Calculated properties

Task: estimate the r²SCAN result for LiCa2YO4 [Fmmm].
Answer: density 3.78 g/cm3 and cohesive energy per atom 5.80 eV/atom

Q: What does r2SCAN+rVV10 give for monoclinic sodium gadolinium fluoride (Na$_3$GdF$_6$) [P2$_1$/m] (remark: the magnetic order is undecided)?
A: The maximum local magnetic moment is 6.85 μB, the magnetic polarization J is 0.00 T and the energy by which FM order is favored over the best competing order is 0.0 meV per magnetic atom.